{"compound": "clean monoclinic ZrO2(-111) slab", "system": "surface Zr atom (bonded to 6 O, and to O of the adsorbate; 1.1 Å below the adsorbate-free surface's top heavy atom) beside intact adsorbed N2O, surface concentration Γ = 0.75 nm⁻²", "method": "r2SCAN on r2SCAN+rVV10 geometries", "Bader atomic charge q(Zr) in the electronic ground state [e]": 2.65, "atoms-in-molecules (AIM) charge on Zr with the core vacancy present and its charge counted [e]": 2.68}